Relaxed structures from a DFT study of these cases:
- a layer of atomic F on the Sc-terminated ScSi(010) surface; axes c < a < b, 5.2 F atoms/nm²
- subsurface interstitial F under the Sc-terminated ScSi(010) surface; axes c < a < b
- inward diffusion of F at the Sc-terminated ScSi(010) surface; axes c < a < b
- outward diffusion of F at the Sc-terminated ScSi(010) surface; axes c < a < b
- the transition state for diffusion of F into the Sc-terminated ScSi(010) surface; axes c < a < b

They can include metastable forms, forms that only their symmetry keeps from distorting, and reference structures, such as a clean host or a free molecule. Many lattices were held, and may come from another functional. Learned potentials proposed many of the starting structures, and made any amorphous part.

A slab (3 F, 24 Sc and 24 Si atoms), relaxed in rev-vdW-DF2 with the first 16 atoms held:
51
Lattice="7.9506 0 0 -3.9753 7.3165 0 0 0 26.1" pbc="T T F"
Sc 1.988 2.744 5.5
Sc 5.963 2.744 5.5
Sc -1.988 6.402 5.5
Sc 1.988 6.402 5.5
Si 0 0.915 6.062
Si 3.975 0.915 6.062
Si 0 4.573 6.062
Si 3.975 4.573 6.062
Si 0 2.744 7.682
Si 3.975 2.744 7.682
Si 0 6.402 7.682
Si 3.975 6.402 7.682
Sc 1.988 0.915 8.244
Sc 5.963 0.915 8.244
Sc -1.988 4.573 8.244
Sc 1.988 4.573 8.244
Sc -0.002 2.744 10.43
Sc 3.973 2.744 10.43
Sc -0.001 6.402 10.429
Sc 3.972 6.402 10.429
Si 1.985 0.918 11
Si 5.96 0.914 11.005
Si -1.99 4.57 10.999
Si 1.985 4.575 11.004
Si 1.984 2.746 12.619
Si 5.96 2.743 12.619
Si -1.991 6.402 12.599
Si 1.984 6.402 12.619
Sc 0 0.917 13.177
Sc 3.968 0.917 13.178
Sc -0.007 4.572 13.178
Sc 3.975 4.572 13.178
Sc -1.993 6.401 15.343
Sc 5.958 2.716 15.395
Sc 1.983 2.769 15.395
Sc 1.983 6.401 15.385
Si 0.008 0.936 15.933
Si 3.957 0.936 15.933
Si -0.019 4.549 15.933
Si 3.983 4.549 15.933
Si -0.083 6.401 17.446
Si 4.047 6.401 17.445
Si -0.006 2.743 17.581
Si 3.97 2.742 17.581
Sc 5.957 0.691 18.269
Sc 1.981 0.929 18.318
Sc -1.993 4.558 18.318
Sc 1.982 4.793 18.269
F 1.974 6.4 19.631
F 1.973 1.049 20.174
F -1.996 4.459 20.175

A slab (3 F, 24 Sc and 24 Si atoms), relaxed in rev-vdW-DF2 with the first 16 atoms held:
51
Lattice="7.9506 0 0 -3.9753 7.3165 0 0 0 26.1" pbc="T T F"
Sc 1.988 2.744 5.5
Sc 5.963 2.744 5.5
Sc -1.988 6.402 5.5
Sc 1.988 6.402 5.5
Si 0 0.915 6.062
Si 3.975 0.915 6.062
Si 0 4.573 6.062
Si 3.975 4.573 6.062
Si 0 2.744 7.682
Si 3.975 2.744 7.682
Si 0 6.402 7.682
Si 3.975 6.402 7.682
Sc 1.988 0.915 8.244
Sc 5.963 0.915 8.244
Sc -1.988 4.573 8.244
Sc 1.988 4.573 8.244
Sc 0.001 2.743 10.433
Sc 3.972 2.743 10.433
Sc 0 6.4 10.433
Sc 3.972 6.4 10.433
Si 1.986 0.918 11.001
Si 5.962 0.909 11
Si -1.989 4.571 10.997
Si 1.986 4.572 11.008
Si 1.986 2.745 12.628
Si 5.961 2.742 12.603
Si -1.99 6.401 12.603
Si 1.986 6.399 12.628
Sc -0.002 0.914 13.17
Sc 3.974 0.913 13.17
Sc -0.009 4.572 13.176
Sc 3.981 4.571 13.176
Sc 5.961 2.715 15.363
Sc 1.986 2.776 15.415
Sc -1.99 6.429 15.363
Sc 1.985 6.368 15.415
Si -0.003 0.913 15.915
Si 3.973 0.913 15.916
Si -0.04 4.572 15.925
Si 4.011 4.572 15.926
Si -0.092 2.731 17.495
Si 4.064 2.731 17.496
Si -0.092 6.413 17.496
Si 4.064 6.413 17.496
Sc 5.961 0.632 18.293
Sc 1.986 1.195 18.293
Sc -1.99 4.572 18.33
Sc 1.986 4.572 18.429
F 1.985 2.8 19.664
F 1.987 6.345 19.664
F -1.99 4.579 20.201

A slab (3 F, 24 Sc and 24 Si atoms), relaxed in rev-vdW-DF2 with the first 16 atoms held:
51
Lattice="7.9506 0 0 -3.9753 7.3165 0 0 0 26.1" pbc="T T F"
Sc 1.988 2.744 5.5
Sc 5.963 2.744 5.5
Sc -1.988 6.402 5.5
Sc 1.988 6.402 5.5
Si 0 0.915 6.062
Si 3.975 0.915 6.062
Si 0 4.573 6.062
Si 3.975 4.573 6.062
Si 0 2.744 7.682
Si 3.975 2.744 7.682
Si 0 6.402 7.682
Si 3.975 6.402 7.682
Sc 1.988 0.915 8.244
Sc 5.963 0.915 8.244
Sc -1.988 4.573 8.244
Sc 1.988 4.573 8.244
Sc -0.002 2.744 10.433
Sc 3.974 2.744 10.433
Sc -0.002 6.403 10.434
Sc 3.974 6.403 10.434
Si 1.986 0.914 11.001
Si 5.961 0.917 11.002
Si -1.99 4.573 11
Si 1.985 4.573 10.999
Si 1.985 2.744 12.614
Si 5.961 2.745 12.615
Si -1.989 6.403 12.615
Si 1.986 6.404 12.614
Sc -0.002 0.916 13.185
Sc 3.973 0.916 13.185
Sc -0.001 4.574 13.174
Sc 3.972 4.574 13.174
Sc 1.984 2.741 15.377
Sc 5.959 2.749 15.373
Sc -1.991 6.405 15.373
Sc 1.984 6.414 15.377
Si -0.002 4.578 15.924
Si 3.971 4.578 15.925
Si -0.004 0.918 15.951
Si 3.972 0.919 15.951
Si 0 2.763 17.53
Si 3.968 2.763 17.53
Si 0 6.393 17.533
Si 3.969 6.393 17.534
Sc -1.991 4.575 18.116
Sc 1.984 0.895 18.304
Sc 5.959 0.947 18.304
Sc 1.984 4.578 18.303
F 1.996 0.525 20.121
F 5.963 1.357 20.114
F 1.973 4.583 20.156

A slab (3 F, 24 Sc and 24 Si atoms), relaxed in rev-vdW-DF2 with the first 16 atoms held:
51
Lattice="7.9506 0 0 -3.9753 7.3165 0 0 0 26.1" pbc="T T F"
Sc 1.988 2.744 5.5
Sc 5.963 2.744 5.5
Sc -1.988 6.402 5.5
Sc 1.988 6.402 5.5
Si 0 0.915 6.062
Si 3.975 0.915 6.062
Si 0 4.573 6.062
Si 3.975 4.573 6.062
Si 0 2.744 7.682
Si 3.975 2.744 7.682
Si 0 6.402 7.682
Si 3.975 6.402 7.682
Sc 1.988 0.915 8.244
Sc 5.963 0.915 8.244
Sc -1.988 4.573 8.244
Sc 1.988 4.573 8.244
Sc -0.002 2.74 10.433
Sc 3.974 2.741 10.432
Sc -0.001 6.402 10.432
Sc 3.972 6.403 10.431
Si 1.986 0.916 10.999
Si 5.961 0.913 11.006
Si -1.991 4.568 10.998
Si 1.987 4.572 11.001
Si 1.989 2.742 12.617
Si 5.957 2.74 12.624
Si -1.988 6.401 12.599
Si 1.985 6.401 12.62
Sc 0 0.916 13.192
Sc 3.971 0.916 13.187
Sc -0.004 4.561 13.159
Sc 3.975 4.579 13.166
Sc -2.003 6.404 15.338
Sc 1.99 2.749 15.384
Sc 5.951 2.705 15.407
Sc 1.984 6.412 15.387
Si -0.009 4.488 15.887
Si 3.977 4.596 15.911
Si 0.017 0.932 15.953
Si 3.957 0.931 15.958
Si -0.092 6.299 17.346
Si 3.948 2.847 17.508
Si 4.014 6.448 17.517
Si -0.009 2.68 17.651
Sc 1.956 4.746 18.236
Sc 2.185 0.888 18.273
Sc -2.002 4.555 18.298
Sc 5.615 0.623 18.499
F 3.754 0.885 19.641
F 1.895 6.214 19.698
F -1.976 4.666 20.165

A slab (3 F, 24 Sc and 24 Si atoms), relaxed in rev-vdW-DF2 with the first 16 atoms held:
51
Lattice="7.9506 0 0 -3.9753 7.3165 0 0 0 26.1" pbc="T T F"
Sc 1.988 2.744 5.5
Sc 5.963 2.744 5.5
Sc -1.988 6.402 5.5
Sc 1.988 6.402 5.5
Si 0 0.915 6.062
Si 3.975 0.915 6.062
Si 0 4.573 6.062
Si 3.975 4.573 6.062
Si 0 2.744 7.682
Si 3.975 2.744 7.682
Si 0 6.402 7.682
Si 3.975 6.402 7.682
Sc 1.988 0.915 8.244
Sc 5.963 0.915 8.244
Sc -1.988 4.573 8.244
Sc 1.988 4.573 8.244
Sc -0.003 2.743 10.428
Sc 3.974 2.745 10.431
Sc 0 6.398 10.433
Sc 3.971 6.4 10.43
Si 1.983 0.916 11
Si 5.962 0.91 11.007
Si -1.989 4.567 10.989
Si 1.987 4.577 10.999
Si 5.959 2.742 12.616
Si 1.983 2.754 12.606
Si -1.993 6.39 12.587
Si 1.984 6.402 12.633
Sc 0.006 0.918 13.172
Sc 3.954 0.917 13.163
Sc -0.003 4.566 13.185
Sc 3.977 4.567 13.188
Sc -2.018 6.293 15.318
Sc 5.995 2.779 15.366
Sc 1.967 2.88 15.366
Sc 2.007 6.353 15.395
Si 0.223 0.939 15.865
Si 3.594 0.928 15.886
Si 3.986 4.533 15.993
Si -0.024 4.562 15.987
F 5.588 0.932 16.357
Si -0.194 6.369 17.54
Si 4.022 6.431 17.469
Si -0.026 2.71 17.605
Si 3.826 2.801 17.718
Sc 1.966 0.932 18.087
Sc -2.048 4.522 18.342
Sc 1.924 4.779 18.267
Sc 5.909 0.615 18.427
F 1.941 6.339 19.738
F -2.044 4.419 20.219

A slab (3 F, 24 Sc and 24 Si atoms), relaxed in rev-vdW-DF2 with the first 16 atoms held:
51
Lattice="7.9506 0 0 -3.9753 7.3165 0 0 0 26.1" pbc="T T F"
Sc 1.988 2.744 5.5
Sc 5.963 2.744 5.5
Sc -1.988 6.402 5.5
Sc 1.988 6.402 5.5
Si 0 0.915 6.062
Si 3.975 0.915 6.062
Si 0 4.573 6.062
Si 3.975 4.573 6.062
Si 0 2.744 7.682
Si 3.975 2.744 7.682
Si 0 6.402 7.682
Si 3.975 6.402 7.682
Sc 1.988 0.915 8.244
Sc 5.963 0.915 8.244
Sc -1.988 4.573 8.244
Sc 1.988 4.573 8.244
Sc 0 2.745 10.436
Sc 3.976 2.743 10.436
Sc 0.003 6.403 10.425
Sc 3.97 6.403 10.428
Si 1.986 0.924 10.995
Si 5.964 0.918 11.002
Si -1.988 4.565 10.995
Si 1.987 4.569 11
Si 1.984 2.748 12.622
Si 5.962 2.74 12.628
Si -1.994 6.403 12.565
Si 1.986 6.401 12.605
Sc 0.002 0.918 13.196
Sc 3.969 0.911 13.178
Sc -0.011 4.576 13.184
Sc 3.98 4.568 13.199
Sc -1.987 6.406 15.264
Sc 5.973 2.668 15.424
Sc 1.993 2.844 15.4
Sc 2.035 6.407 15.358
Si 3.856 0.952 15.871
Si -0.108 4.558 15.922
Si 0.056 0.928 15.979
Si 4.029 4.57 15.983
F 1.43 6.455 17.438
Si 4.361 6.387 17.542
Si 4.098 2.651 17.598
Si 0.15 2.837 17.616
Si -0.533 6.364 17.562
Sc 2.019 1.077 18.127
Sc 2.31 4.738 18.335
Sc 6.327 0.793 18.384
Sc -1.963 4.336 18.486
F 2.182 6.415 19.701
F -1.965 3.78 20.293

A slab (3 F, 24 Sc and 24 Si atoms), relaxed in rev-vdW-DF2 with the first 16 atoms held:
51
Lattice="7.9506 0 0 -3.9753 7.3165 0 0 0 26.1" pbc="T T F"
Sc 1.988 2.744 5.5
Sc 5.963 2.744 5.5
Sc -1.988 6.402 5.5
Sc 1.988 6.402 5.5
Si 0 0.915 6.062
Si 3.975 0.915 6.062
Si 0 4.573 6.062
Si 3.975 4.573 6.062
Si 0 2.744 7.682
Si 3.975 2.744 7.682
Si 0 6.402 7.682
Si 3.975 6.402 7.682
Sc 1.988 0.915 8.244
Sc 5.963 0.915 8.244
Sc -1.988 4.573 8.244
Sc 1.988 4.573 8.244
Sc -0.001 2.746 10.429
Sc 3.973 2.746 10.429
Sc 0 6.405 10.431
Sc 3.971 6.404 10.431
Si 1.985 0.924 10.989
Si 5.961 0.909 10.998
Si -1.99 4.573 10.999
Si 1.986 4.578 11.011
Si 1.985 2.747 12.616
Si 5.961 2.738 12.6
Si -1.99 6.412 12.582
Si 1.985 6.402 12.634
Sc -0.001 0.922 13.169
Sc 3.971 0.922 13.169
Sc -0.012 4.571 13.19
Sc 3.982 4.571 13.19
Sc -1.993 6.511 15.306
Sc 5.958 2.609 15.357
Sc 1.985 2.754 15.373
Sc 1.984 6.423 15.408
Si 0.015 0.943 15.929
Si 3.951 0.943 15.931
Si -0.349 4.557 15.925
Si 4.31 4.555 15.924
F 1.969 4.575 16.469
Si -0.129 6.423 17.494
Si 4.09 6.421 17.49
Si -0.054 2.726 17.636
Si 4.013 2.73 17.636
Sc 1.981 0.972 18.069
Sc 5.956 0.754 18.224
Sc -1.992 4.562 18.359
Sc 1.982 4.952 18.495
F 1.98 6.58 19.753
F -1.993 4.598 20.243

A slab (3 F, 24 Sc and 24 Si atoms), relaxed in rev-vdW-DF2 with the first 16 atoms held:
51
Lattice="7.9506 0 0 -3.9753 7.3165 0 0 0 26.1" pbc="T T F"
Sc 1.988 2.744 5.5
Sc 5.963 2.744 5.5
Sc -1.988 6.402 5.5
Sc 1.988 6.402 5.5
Si 0 0.915 6.062
Si 3.975 0.915 6.062
Si 0 4.573 6.062
Si 3.975 4.573 6.062
Si 0 2.744 7.682
Si 3.975 2.744 7.682
Si 0 6.402 7.682
Si 3.975 6.402 7.682
Sc 1.988 0.915 8.244
Sc 5.963 0.915 8.244
Sc -1.988 4.573 8.244
Sc 1.988 4.573 8.244
Sc 0.001 2.744 10.433
Sc 3.971 2.743 10.433
Sc -0.002 6.402 10.431
Sc 3.974 6.402 10.431
Si 1.986 0.917 11.006
Si 5.961 0.913 10.999
Si -1.99 4.574 10.999
Si 1.986 4.57 11.005
Si 1.986 2.744 12.636
Si 5.961 2.744 12.607
Si -1.99 6.403 12.612
Si 1.985 6.4 12.611
Sc -0.007 0.918 13.17
Sc 3.978 0.918 13.17
Sc -0.007 4.569 13.17
Sc 3.978 4.57 13.17
Sc 1.985 2.745 15.45
Sc 5.96 2.745 15.383
Sc -1.99 6.441 15.377
Sc 1.985 6.366 15.377
Si -0.028 0.948 15.913
Si 3.998 0.947 15.913
Si -0.029 4.543 15.912
Si 3.998 4.543 15.913
Si -0.002 6.403 17.396
Si 3.973 6.404 17.396
Si -0.114 2.745 17.571
Si 4.084 2.745 17.571
Sc 5.96 0.622 18.307
Sc -1.99 4.868 18.307
Sc 1.984 0.975 18.438
Sc 1.985 4.515 18.439
F 1.985 2.746 19.701
F 1.986 6.309 19.667
F -1.99 6.498 19.667

A slab (3 F, 24 Sc and 24 Si atoms), relaxed in rev-vdW-DF2 with the first 16 atoms held:
51
Lattice="7.9506 0 0 -3.9753 7.3165 0 0 0 26.1" pbc="T T F"
Sc 1.988 2.744 5.5
Sc 5.963 2.744 5.5
Sc -1.988 6.402 5.5
Sc 1.988 6.402 5.5
Si 0 0.915 6.062
Si 3.975 0.915 6.062
Si 0 4.573 6.062
Si 3.975 4.573 6.062
Si 0 2.744 7.682
Si 3.975 2.744 7.682
Si 0 6.402 7.682
Si 3.975 6.402 7.682
Sc 1.988 0.915 8.244
Sc 5.963 0.915 8.244
Sc -1.988 4.573 8.244
Sc 1.988 4.573 8.244
Sc 3.973 2.732 10.437
Sc -0.002 2.756 10.437
Sc 3.973 6.402 10.41
Sc -0.001 6.402 10.45
Si 1.973 0.935 10.991
Si 5.973 0.932 10.993
Si -2.003 4.553 10.992
Si 1.998 4.554 10.994
Si -2.078 6.402 12.525
Si 2.073 6.401 12.533
Si 1.984 2.744 12.649
Si 5.959 2.743 12.65
Sc -0.003 0.92 13.219
Sc 3.973 0.89 13.209
Sc -0.005 4.597 13.217
Sc 3.973 4.568 13.229
F 0.004 6.403 14.447
Sc 5.956 2.72 15.446
Sc 1.973 2.776 15.438
Sc -2.018 6.397 15.358
Sc 2.004 6.392 15.414
Si 0.004 0.938 15.97
Si 3.981 4.542 16.007
Si 3.957 1.058 16.152
Si -0.027 4.443 16.181
Si -0.089 6.408 17.536
Si 4.056 6.405 17.515
Si -0.012 2.682 17.76
Si 3.947 2.782 17.775
Sc 1.967 0.901 18.127
Sc 5.967 0.688 18.3
Sc 1.989 4.806 18.316
Sc -1.999 4.585 18.39
F 1.995 6.413 19.703
F -1.975 4.666 20.266

A slab (3 F, 24 Sc and 24 Si atoms), relaxed in rev-vdW-DF2 with the first 16 atoms held:
51
Lattice="7.9506 0 0 -3.9753 7.3165 0 0 0 26.1" pbc="T T F"
Sc 1.988 2.744 5.5
Sc 5.963 2.744 5.5
Sc -1.988 6.402 5.5
Sc 1.988 6.402 5.5
Si 0 0.915 6.062
Si 3.975 0.915 6.062
Si 0 4.573 6.062
Si 3.975 4.573 6.062
Si 0 2.744 7.682
Si 3.975 2.744 7.682
Si 0 6.402 7.682
Si 3.975 6.402 7.682
Sc 1.988 0.915 8.244
Sc 5.963 0.915 8.244
Sc -1.988 4.573 8.244
Sc 1.988 4.573 8.244
Sc -0.005 2.732 10.432
Sc 3.977 2.732 10.432
Sc 0.002 6.411 10.433
Sc 3.97 6.411 10.433
Si 1.986 0.916 11.01
Si 5.961 0.912 11.012
Si 1.986 4.53 10.97
Si -1.99 4.61 10.968
Si 5.961 2.85 12.508
Si 1.986 6.29 12.506
Si 1.986 2.748 12.648
Si -1.99 6.399 12.628
Sc -0.006 4.568 13.224
Sc 3.977 4.568 13.224
Sc 0.018 0.918 13.251
Sc 3.953 0.918 13.251
F 5.96 0.907 14.213
Sc 1.985 2.78 15.43
Sc -1.991 6.407 15.382
Sc 5.96 2.695 15.474
Sc 1.985 6.425 15.454
Si -0.02 4.554 16.004
Si 3.989 4.555 16.005
Si 0.102 0.95 16.104
Si 3.867 0.95 16.104
Si -0.116 6.384 17.555
Si 4.085 6.385 17.556
Si 0.033 2.766 17.726
Si 3.935 2.765 17.726
Sc 1.984 0.92 18.195
Sc 5.959 0.706 18.269
Sc 1.984 4.823 18.319
Sc -1.991 4.545 18.398
F 1.982 6.447 19.69
F -1.996 4.564 20.275

A slab (3 F, 24 Sc and 24 Si atoms), relaxed in rev-vdW-DF2 with the first 16 atoms held:
51
Lattice="7.9506 0 0 -3.9753 7.3165 0 0 0 26.1" pbc="T T F"
Sc 1.988 2.744 5.5
Sc 5.963 2.744 5.5
Sc -1.988 6.402 5.5
Sc 1.988 6.402 5.5
Si 0 0.915 6.062
Si 3.975 0.915 6.062
Si 0 4.573 6.062
Si 3.975 4.573 6.062
Si 0 2.744 7.682
Si 3.975 2.744 7.682
Si 0 6.402 7.682
Si 3.975 6.402 7.682
Sc 1.988 0.915 8.244
Sc 5.963 0.915 8.244
Sc -1.988 4.573 8.244
Sc 1.988 4.573 8.244
Sc 0.001 2.753 10.432
Sc 3.97 2.753 10.432
Sc 0.002 6.39 10.433
Sc 3.97 6.39 10.433
Si 1.985 0.875 10.968
Si 5.961 0.955 10.97
Si -1.99 4.569 11.013
Si 1.986 4.572 11.011
Si 1.985 2.636 12.506
Si 1.985 6.509 12.504
Si 5.961 2.738 12.65
Si -1.99 6.402 12.63
Sc 0 0.916 13.212
Sc 3.971 0.916 13.212
Sc -0.025 4.567 13.257
Sc 3.996 4.566 13.258
F 1.985 4.581 14.217
Sc 5.961 2.715 15.441
Sc -1.989 6.383 15.385
Sc 1.986 2.797 15.459
Sc 1.986 6.372 15.458
Si 0.016 0.927 15.971
Si 3.955 0.928 15.971
Si -0.107 4.532 16.145
Si 4.08 4.532 16.145
Si -0.113 6.431 17.557
Si 4.086 6.43 17.557
Si -0.017 2.694 17.725
Si 3.99 2.694 17.726
Sc 1.986 0.935 18.129
Sc 5.962 0.669 18.307
Sc 1.986 4.787 18.281
Sc -1.989 4.558 18.421
F 1.988 6.373 19.69
F -1.983 4.59 20.301

A slab (3 F, 24 Sc and 24 Si atoms), relaxed in rev-vdW-DF2 with the first 16 atoms held:
51
Lattice="7.9506 0 0 -3.9753 7.3165 0 0 0 26.1" pbc="T T F"
Sc 1.988 2.744 5.5
Sc 5.963 2.744 5.5
Sc -1.988 6.402 5.5
Sc 1.988 6.402 5.5
Si 0 0.915 6.062
Si 3.975 0.915 6.062
Si 0 4.573 6.062
Si 3.975 4.573 6.062
Si 0 2.744 7.682
Si 3.975 2.744 7.682
Si 0 6.402 7.682
Si 3.975 6.402 7.682
Sc 1.988 0.915 8.244
Sc 5.963 0.915 8.244
Sc -1.988 4.573 8.244
Sc 1.988 4.573 8.244
Sc 0.002 2.731 10.432
Sc 3.97 2.731 10.432
Sc -0.003 6.412 10.433
Sc 3.975 6.412 10.433
Si 1.986 0.914 11.009
Si 5.961 0.911 11.015
Si -1.989 4.529 10.968
Si 1.985 4.614 10.971
Si 1.985 2.852 12.504
Si -1.99 6.291 12.496
Si 5.961 2.744 12.645
Si 1.986 6.396 12.649
Sc -0.004 4.564 13.22
Sc 3.975 4.564 13.22
Sc -0.022 0.919 13.252
Sc 3.992 0.919 13.252
F 1.985 0.923 14.195
Sc 1.984 2.74 15.45
Sc 5.959 2.722 15.438
Sc -1.991 6.416 15.399
Sc 1.984 6.398 15.437
Si -0.015 4.545 15.995
Si 3.982 4.545 15.997
Si -0.089 0.946 16.112
Si 4.057 0.947 16.113
Si -0.078 6.375 17.543
Si 4.046 6.375 17.544
Si -0.011 2.761 17.733
Si 3.98 2.76 17.734
Sc 1.984 0.917 18.106
Sc 5.959 0.683 18.329
Sc 1.984 4.782 18.324
Sc -1.992 4.591 18.392
F 1.984 6.381 19.72
F -1.991 4.722 20.265

A slab (3 F, 24 Sc and 24 Si atoms), relaxed in rev-vdW-DF2 with the first 16 atoms held:
51
Lattice="7.9506 0 0 -3.9753 7.3165 0 0 0 26.1" pbc="T T F"
Sc 1.988 2.744 5.5
Sc 5.963 2.744 5.5
Sc -1.988 6.402 5.5
Sc 1.988 6.402 5.5
Si 0 0.915 6.062
Si 3.975 0.915 6.062
Si 0 4.573 6.062
Si 3.975 4.573 6.062
Si 0 2.744 7.682
Si 3.975 2.744 7.682
Si 0 6.402 7.682
Si 3.975 6.402 7.682
Sc 1.988 0.915 8.244
Sc 5.963 0.915 8.244
Sc -1.988 4.573 8.244
Sc 1.988 4.573 8.244
Sc -0.003 2.742 10.433
Sc 3.973 2.742 10.433
Sc -0.003 6.4 10.431
Sc 3.973 6.4 10.43
Si 1.985 0.914 11
Si 5.96 0.916 11.002
Si -1.991 4.569 11.003
Si 1.985 4.569 11
Si 1.984 2.742 12.621
Si 5.959 2.742 12.63
Si -1.992 6.399 12.608
Si 1.984 6.399 12.605
Sc -0.004 0.916 13.17
Sc 3.971 0.916 13.17
Sc -0.003 4.568 13.171
Sc 3.97 4.568 13.171
Sc 1.981 2.724 15.408
Sc 5.956 2.736 15.435
Sc -1.994 6.397 15.362
Sc 1.981 6.404 15.357
Si -0.006 0.948 15.921
Si 3.967 0.948 15.921
Si -0.001 4.521 15.92
Si 3.961 4.521 15.919
Si 0.016 6.402 17.374
Si 3.945 6.402 17.373
Si -0.002 2.736 17.624
Si 3.963 2.736 17.625
Sc 1.981 4.708 18.224
Sc 1.981 0.673 18.264
Sc -1.995 4.758 18.257
Sc 5.956 0.706 18.586
F -1.993 6.375 19.625
F 1.981 6.098 19.688
F 5.96 1.658 20.209

A slab (3 F, 24 Sc and 24 Si atoms), relaxed in rev-vdW-DF2 with the first 16 atoms held:
51
Lattice="7.9506 0 0 -3.9753 7.3165 0 0 0 26.1" pbc="T T F"
Sc 1.988 2.744 5.5
Sc 5.963 2.744 5.5
Sc -1.988 6.402 5.5
Sc 1.988 6.402 5.5
Si 0 0.915 6.062
Si 3.975 0.915 6.062
Si 0 4.573 6.062
Si 3.975 4.573 6.062
Si 0 2.744 7.682
Si 3.975 2.744 7.682
Si 0 6.402 7.682
Si 3.975 6.402 7.682
Sc 1.988 0.915 8.244
Sc 5.963 0.915 8.244
Sc -1.988 4.573 8.244
Sc 1.988 4.573 8.244
Sc 0.002 2.731 10.434
Sc 3.971 2.731 10.436
Sc -0.004 6.411 10.434
Sc 3.977 6.412 10.432
Si 1.988 0.913 11.014
Si 5.961 0.914 11.012
Si -1.984 4.531 10.971
Si 1.979 4.608 10.966
Si 1.979 2.85 12.507
Si -1.981 6.295 12.506
Si 5.969 2.742 12.644
Si 1.987 6.397 12.632
Sc 3.976 4.573 13.186
Sc -0.011 0.915 13.252
Sc 4.003 0.907 13.283
Sc -0.001 4.56 13.277
F 2.023 0.934 14.229
Sc 5.991 2.746 15.417
Sc -2.016 6.422 15.406
Sc 2.006 6.405 15.386
Sc 1.928 2.734 15.453
Si 3.965 4.587 15.869
Si -0.099 0.957 16.143
Si 4.068 0.74 16.238
Si -0.016 4.648 16.183
Si 3.995 2.771 17.363
Si 3.976 6.372 17.505
Si -0.006 2.754 17.764
Sc 2.164 0.835 18.3
Sc -2.065 4.637 18.344
Sc 2.072 4.619 18.344
Sc 5.812 0.845 18.371
F 1.444 6.337 19.33
F -1.421 6.358 19.308
Si 3.981 2.823 19.639

A slab (3 F, 24 Sc and 24 Si atoms), relaxed in rev-vdW-DF2 with the first 16 atoms held:
51
Lattice="7.9506 0 0 -3.9753 7.3165 0 0 0 26.1" pbc="T T F"
Sc 1.988 2.744 5.5
Sc 5.963 2.744 5.5
Sc -1.988 6.402 5.5
Sc 1.988 6.402 5.5
Si 0 0.915 6.062
Si 3.975 0.915 6.062
Si 0 4.573 6.062
Si 3.975 4.573 6.062
Si 0 2.744 7.682
Si 3.975 2.744 7.682
Si 0 6.402 7.682
Si 3.975 6.402 7.682
Sc 1.988 0.915 8.244
Sc 5.963 0.915 8.244
Sc -1.988 4.573 8.244
Sc 1.988 4.573 8.244
Sc -0.002 2.74 10.432
Sc 3.974 2.743 10.431
Sc -0.003 6.397 10.434
Sc 3.977 6.4 10.436
Si 1.985 0.906 11.002
Si 5.963 0.915 10.992
Si -1.986 4.575 11.01
Si 1.983 4.568 10.99
Si 1.984 2.739 12.595
Si 5.964 2.743 12.612
Si 1.983 6.398 12.587
Si -1.988 6.401 12.652
Sc -0.006 0.904 13.188
Sc 3.973 0.916 13.165
Sc -0.004 4.561 13.204
Sc 3.97 4.584 13.167
Sc 1.958 2.674 15.345
Sc 1.946 6.396 15.318
Sc 5.97 2.801 15.39
Sc -1.957 6.394 15.505
Si 4.062 0.911 15.864
Si 0.097 4.508 15.94
Si 3.951 4.603 15.894
Si -0.024 0.933 15.982
Si 3.812 2.714 17.317
Si 3.683 6.415 17.448
F -1.27 6.334 17.592
Si -0.181 2.748 17.663
Sc 5.598 0.784 18.242
Sc 1.868 4.586 18.266
Sc 1.872 0.756 18.427
Sc -2.383 4.708 18.487
F 1.121 6.296 19.202
Si 3.739 2.723 19.6
F -2.241 6.408 19.775

A slab (3 F, 24 Sc and 24 Si atoms), relaxed in rev-vdW-DF2 with the first 16 atoms held:
51
Lattice="7.9506 0 0 -3.9753 7.3165 0 0 0 26.1" pbc="T T F"
Sc 1.988 2.744 5.5
Sc 5.963 2.744 5.5
Sc -1.988 6.402 5.5
Sc 1.988 6.402 5.5
Si 0 0.915 6.062
Si 3.975 0.915 6.062
Si 0 4.573 6.062
Si 3.975 4.573 6.062
Si 0 2.744 7.682
Si 3.975 2.744 7.682
Si 0 6.402 7.682
Si 3.975 6.402 7.682
Sc 1.988 0.915 8.244
Sc 5.963 0.915 8.244
Sc -1.988 4.573 8.244
Sc 1.988 4.573 8.244
Sc -0.002 2.743 10.433
Sc 3.974 2.743 10.433
Sc -0.002 6.4 10.432
Sc 3.973 6.401 10.432
Si 1.986 0.915 10.998
Si 5.961 0.915 11.004
Si -1.99 4.57 11.001
Si 1.985 4.573 11.001
Si 1.985 2.745 12.614
Si 5.96 2.743 12.626
Si -1.991 6.4 12.604
Si 1.985 6.401 12.617
Sc -0.001 0.917 13.17
Sc 3.971 0.917 13.171
Sc -0.005 4.571 13.18
Sc 3.974 4.571 13.18
Sc 5.958 2.724 15.422
Sc 1.982 2.752 15.382
Sc -1.992 6.393 15.354
Sc 1.983 6.401 15.389
Si 0.008 0.929 15.914
Si 3.957 0.93 15.914
Si -0.007 4.542 15.936
Si 3.971 4.542 15.935
Si -0.049 6.413 17.443
Si 4.014 6.411 17.442
Si 0.013 2.73 17.584
Si 3.952 2.732 17.583
Sc 1.982 0.867 18.115
Sc 1.982 4.732 18.236
Sc -1.993 4.585 18.324
Sc 5.96 0.717 18.552
F 1.984 6.137 19.681
F -1.99 5.341 20.044
F 5.947 1.736 20.13
